Calculated properties

r²SCAN predicts that a Ga atom (bonded to 4 O; 3.04 Å from the defect) at interstitial H (charge -1; as a hydroxyl; nearest metals Ga at 2.4 Å, Ga at 2.5 Å, Ga at 2.6 Å, Ga at 3.0 Å and In at 3.1 Å) in amorphous In-Ga-Zn oxide (In:Ga:Zn = 1:4:1) (remark: such values missed their lab check; a learned potential made the glass; metals trap two of the electrons, and in HSE06 such forms are almost never as stable as charge +1) has a C_Q(⁷¹Ga) of -31.6 MHz and an electric-field-gradient (EFG) asymmetry η of 0.41. r2SCAN on r2SCAN+rVV10 geometries predicts that a C atom (bonded to 3 H and C; 3.8 Å above the adsorbate-free surface's top heavy atom; one of 2 alike) of intact adsorbed SiH2(NEt2)2 on dehydrated a-SiO<sub>2</sub> surface carrying free OH groups (1.4 per nm²) alongside strained, exposed Si atoms (coverage 0.69 × 10¹⁴ cm⁻²) (remark: one small patch, and a learned potential made the glass; the surface is metastable, as it has a lower form; at best metastable, as a reacted form is lower) has a Bader charge on C in the ground state of -0.01 e, a Bader atomic charge q(C) in the core-hole final state, hole charge counted of -1.11 e, a core-hole-induced increase in the adsorbate's Bader electron count (overestimates CT) of 0.06 and a peak-to-peak variation of the initial-state carbon 1s shift among like atoms of 0.16 eV. RPBE//rev-vdW-DF2 gives the surface reaction SiH<sub>3</sub>CH<sub>3</sub>* → SiH<sub>2</sub>CH<sub>3</sub>* + H* over CoSi(100) (Co/Si termination) at an iPr-amd coverage of 1.3 per nm² (1.56 nm² cell, iPr-amd: N,N'-diisopropylacetamidinate) an activation barrier for the back reaction starting from separately adsorbed products of 0.59 eV and a transition-state energy referenced to the vapour-phase reactant of 0.17 eV. r2SCAN+rVV10 predicts that the reaction I(g) → I(surface) on initially clean Si(111)-(2×2) adatom–rest-atom surface after adsorption of 7.8 I atoms per nm² (lateral cell area of 1.53 nm²) (remark: this method missed its lab check on metals; a rebuilt layer, which a real surface needn't reach) has a mean reaction energy between zero coverage and this coverage of -2.75 eV. harmonic transition-state theory on RPBE//rev-vdW-DF2 predicts that the surface reaction SiH<sub>3</sub>N(CH<sub>3</sub>)<sub>2</sub>* ⟶ SiH<sub>2</sub>N(CH<sub>3</sub>)<sub>2</sub>* + H* over Si-terminated MnP-type RhSi (011) (b < a < c) bearing 12.6 Si per nm² of precoverage (simulation cell of 1.58 nm² in the surface plane) (remark: the search may have missed a lower arrangement of the layer; may be too fast, as any rise to the separated fragments isn't counted) has a log10 of the fraction of gas-phase collisions with the surface that lead to reaction at 300 °C of -13.2. r2SCAN on HSE06 geometries gives Cr on Hf's site in HfZrO4 (Pc) (polar orthorhombic phase, Hf and Zr in alternate (001) planes, charge +1, spin 1/2, about C1 symmetry, nucleus: Hf with 7 O at 2.09 to 2.26 Å, 3.55 Å from the atom with the most spin) (remark: may be spin-contaminated) a site spin magnetisation (Voronoi-cell integration) of 0.004 electrons. HSE06 predicts that a Co<sub>C</sub> center in diamond (carbon) (charge 0, spin 1/2, about C2v symmetry, nucleus: C with 3 C at 1.48 to 1.52 Å and 1 Co at 1.73 Å, 1.73 Å from the atom with the most spin, mean of 2 alike) has an A(¹³C) principal value (smallest in magnitude) of 4.09 MHz, a ¹³C hyperfine tensor eigenvalue with the second-largest absolute value of 4.30 MHz, an A(¹³C) principal value (largest in magnitude) of 59.9 MHz and a core-polarization correction to the ¹³C Fermi-contact hyperfine coupling of -20.8 MHz. transition-state theory with Eckart tunneling on PW6B95-D3(BJ)//ωB97X-D3(BJ) gives the gas-phase protolysis TaH3Cp2 + HCOOH → TaH2(HCOO)Cp2 + H2 (remark: the same calculation in ωB97M-V missed its lab check on rates) a log₁₀ of the second-order rate constant (cm³ molecule⁻¹ s⁻¹) in the infinite-pressure limit at 100 °C of -25.9, a log₁₀ of the second-order rate constant (cm³ molecule⁻¹ s⁻¹) in the infinite-pressure limit at 200 °C of -23.5, a log₁₀ of the second-order rate constant (cm³ molecule⁻¹ s⁻¹) in the infinite-pressure limit at 300 °C of -21.8 and a log₁₀ of the second-order rate constant (cm³ molecule⁻¹ s⁻¹) in the infinite-pressure limit at 400 °C of -20.7. LAK on r2SCAN geometries gives an O atom (bonded to 3 Ga at 1.83 to 1.93 Å) in amorphous oxide of Ga and Zn in the atomic ratio 5:1 (quenched sample no. 4, free of defects) (remark: such values missed their lab check; a learned potential made the glass) a C_Q(¹⁷O) of 4.14 MHz. PBEsol ΔSCF on r2SCAN geometries predicts that an added O atom (bonded to 3 Zr at 2.08 to 2.10 Å; 4.3 Å into the monoclinic ZrO2(010) from the electrode's outer plane) at interstitial O (4.3 Å into the monoclinic ZrO2(010) from the electrode's outer plane) in a stack of monoclinic ZrO2(010) between TiN(001) electrodes with 5.5 more O per nm² (remark: atoms' shifts narrowly missed their lab check; one small model of the interface; includes a wider rearrangement of the stack; the shift's zero is unsure by a few tenths of an eV) has a BE(O 1s) − mean BE(O 1s in defect-free monoclinic ZrO<sub>2</sub>(010), 3–5.5 Å from the metal) of -0.06 eV, an initial-state binding-energy shift ΔE<sub>init</sub> of O 1s w.r.t. the site average in pristine m-ZrO<sub>2</sub>(010) at a distance of 3 to 5.5 Å from the metal of -0.11 eV and a final-state contribution to the O 1s core-level shift relative to the average line 3 to 5.5 Å from the metal in defect-free monoclinic ZrO<sub>2</sub>(010) of 0.05 eV. r2SCAN+rVV10//rev-vdW-DF2 gives AlH(CH<sub>3</sub>)<sub>2</sub>(a) → Al(CH<sub>3</sub>)<sub>2</sub>(a) + H(a) on Al-terminated Al<sub>3</sub>Ti(110) predosed to a coverage of 17.9 Ti atoms/nm² (simulation cell of 1.4 nm² in the surface plane) (remark: the same calculation in rev-vdW-DF2 missed its lab check on clean surfaces' barriers; the surface itself rearranges; may include the slab's own magnetism; the program warned about an electronic state; no saddle, as the path falls straight to the products; a reactant or product has no intact minimum) an energy of the highest point on the proposed path relative to the gas-phase reactant of -4.35 eV. BEEF-vdW on rev-vdW-DF2 geometries gives an ordered monolayer of the alcohol C4H10O (R-OH → RO* + H*, R = butyl, H* on a surface anion) on bare rutile TiO2(110) (5.23 molecules per nm², 2 per cell) (remark: this kind of calculation missed its lab check; sensitive to the slab's thickness; such changes were mostly too negative; not every molecule is bonded to the surface; protons moved, so the layer isn't quite the equation's product) a coating-induced work function change Δφ from the vacuum level shift under flat-band conditions of -1.75 eV. HSE06 on r2SCAN+rVV10 geometries gives antipolar orthorhombic (Pbca) Hf0.75Zr0.25O2 with Si on 3.12% of the cation sites (stress-free, one quasi-random Hf23Zr8SiO64 cell) (remark: not checked against measurements) a calculated E<sub>gap</sub> (counting any defect levels) of 5.45 eV. r2SCAN with half a core hole gives an O atom (neighbours Ga at 1.86 Å (which has 5 O), Ga at 1.93 Å (5 O), In at 2.44 Å (6 O); 2.87 Å from the defect) at an O vacancy (charge +2; the missing O was bonded to 1 In and 2 Ga; nearest metals Ga at 2.1 Å, Ga at 2.4 Å, Ga at 2.8 Å, In at 3.2 Å and Ga at 3.4 Å) in amorphous oxide of In and Ga in the atomic ratio 1:2 (remark: such values missed their lab check; a learned potential made the glass; includes a lasting rearrangement of the glass) an O K-edge onset energy relative to that of the same atom in the defect-free cell of -0.67 eV and a shift of the intensity-weighted mean energy of the O K-edge absorption vs. the same atom with the defect absent of -0.34 eV. r²SCAN gives an In atom (bonded to 6 O; 3.85 Å from the defect) at an O vacancy with one H 2.0 Å away (charge -1; as H on metal; the missing O was bonded to 3 In; the metals nearest to the vacant site are In at 1.7 Å, In at 1.7 Å, In at 2.2 Å, Ga at 3.6 Å and Ga at 3.6 Å) in amorphous oxide with a metal composition of In:Ga:Zn = 3:1:2 (remark: such values missed their lab check, which had only other elements; a learned potential made the glass; metals trap two of the electrons, and in HSE06 such forms are almost never as stable as charge +1) a C_Q(¹¹⁵In) of 195 MHz and an electric-field-gradient (EFG) asymmetry η of 0.81. PBEsol gives the band of the bend of OH bonded to two Zr (the 2nd highest in wavenumber of 3 such; 3 modes per cell) at the reacting site before the step O-H* + MoO2Cl2 → O-MoO2Cl* + HCl on hydroxylated m-ZrO<sub>2</sub>(001) with 7.5 bridging OH/nm² (lateral cell size 1.1 nm²) (remark: not checked against measurements) an absolute IR intensity A per cell (E-field perpendicular to the surface) of 62 km/mol. TASK gives an O vacancy with added H near the interface of amorphous HfO2 on amorphous Al2O3 (1.9 Å into the amorphous HfO2 from interface 1) (remark: one site in one model; the same calculation in HSE06 missed its lab check) a defect level (+1/-1) above E<sub>V</sub> of a-HfO<sub>2</sub> of 3.90 eV. LAK ΔSCF on r2SCAN geometries predicts that an O atom (of a hydroxyl; neighbours Zn at 1.96 Å (which has 4 O), In at 2.30 Å (6 O), In at 2.30 Å (5 O); H at 0.975 Å; 0.98 Å from the defect) at interstitial H (charge +1; as a hydroxyl; nearest metals In at 2.6 Å, Zn at 2.6 Å, In at 2.7 Å, In at 2.7 Å and In at 3.0 Å) in amorphous oxide of In and Zn in the atomic ratio 2:1 (remark: a learned potential made the glass; includes a lasting rearrangement of the glass; without the cell's charged background, about 0.2 eV higher per unit of positive charge) has an O 1s core-level binding energy shift relative to the O average in the defect-free film of 2.04 eV. harmonic transition-state theory on r2SCAN+rVV10//rev-vdW-DF2 predicts that SiF<sub>2</sub>N(CH<sub>3</sub>)<sub>2</sub>_ad → N(CH<sub>3</sub>)<sub>2</sub>_ad + SiF<sub>2</sub>_ad on NiSi(010) (Ni/Si-term., b < a < c) (remark: the same calculation in rev-vdW-DF2 missed its lab check on barriers) has a log10 of the forward rate coefficient in s⁻¹ at 200 °C of 6.6, a log10 of the forward rate coefficient in s⁻¹ at 300 °C of 7.7, a log10 of the forward rate coefficient in s⁻¹ at 400 °C of 8.5 and a log10(k<sub>rev</sub>/s⁻¹) at 300 °C, per site at unit coverages of 7.4. r2SCAN+rVV10 predicts that an isolated ZnO(10-10) slab of 6 cation planes built from the P6_3mc wurtzite phase (2×1 cell, bare, doped with 2 N for O and 1 O vacancy per 34 Å² cell, dopants in the middle layers) (remark: not checked against measurements) has a mean change on doping in the bond vectors of cation layer 1, counted from the surface, mean of both faces of 0.02 Å, a mean change on doping in the bond vectors of cation layer 2, counted from the surface, mean of both faces of 0.04 Å and a mean change on doping in the bond vectors of cation layer 3, counted from the surface, mean of both faces of 0.55 Å. LAK ΔSCF on r2SCAN geometries gives an O atom (of a hydroxyl; neighbours Ga at 1.95 Å (which has 5 O), In at 2.15 Å (6 O); H at 1.011 Å; 1.01 Å from the defect) at interstitial H (charge -1; as a hydroxyl; nearest metals Ga at 2.3 Å, In at 2.7 Å, Zn at 2.7 Å, In at 2.9 Å and In at 3.0 Å) in amorphous In-Ga-Zn oxide (In:Ga:Zn = 2:1:3) (remark: a learned potential made the glass; the structure isn't a minimum in HSE06; it may ionize in a larger cell; metals trap two of the electrons, and in HSE06 such forms are almost never as stable as charge +1; without the cell's charged background, about 0.2 eV higher per unit of positive charge) an O 1s core-level binding energy shift relative to the O average in the defect-free film of 1.33 eV. rev-vdW-DF2 predicts that an ordered monolayer of the carboxylic acid C12H24O3 (R-COOH → RCOO* + ½ H2, R = 11-hydroxyundecyl) on adsorbate-free Co(0001) surface (Γ = 5.44 molecules nm⁻², 2/cell) (remark: this kind of calculation missed its lab check) has a film thickness from the topmost atom of the uncoated substrate to the topmost atom of the monolayer, ignoring hydrogen of 16.5 Å. r2SCAN+rVV10 predicts that one Cl atom on a free-standing graphene sheet with a double-vacancy defect (at the transition state for permeation) (remark: bonds of the sheet break open; within the noise) has a harmonic wave number of the guest with the sheet clamped, 3rd highest mode, imaginary as negative of -69 cm^-1. PBEsol on r2SCAN geometries gives interstitial N (1.2 Å outside the electrode's outer plane; nearest its centre are N at 0.0 Å, Pt at 2.0 Å and Pt at 2.0 Å) in a stack of monoclinic HfO2(010) between Pt(111) electrodes (remark: atoms' shifts narrowly missed their lab check; one small model of the interface) an initial-state O 1s binding energy shift due to the defect, for a single atom 3.9 Å from the defect centre of 0.03 eV.